Calculated properties

| Formula | System | Theory | Remark | Shortest O–Hf bond [angstrom] | d_max(O–Hf) [angstrom] | O–Si bond length to the adsorbate [angstrom] |
|---|---|---|---|---|---|---|
| bare monoclinic HfO2(001) | surface O atom (bonded to 2 Hf, and to Si of the adsorbate; 0.1 Å above the adsorbate-free surface's top heavy atom) beside reacted SiF4 (split into F3Si (on Hf and O) and F (on Hf)), coverage 0.95 per nm² | r2SCAN+rVV10 | the surface is metastable, as it has a lower form; other products may be lower | 2.11 | 2.35 | 1.59 |